First-principles data

| Formula | Symmetry | Theory | Heat of formation [eV/atom] |
|---|---|---|---|
| Ru4SnSi3 (ruthenium tin silicide) | R3 | r2SCAN+rVV10 | -0.43 |
| CsLiTaNbO6 | R3m | PBEsol | -2.53 |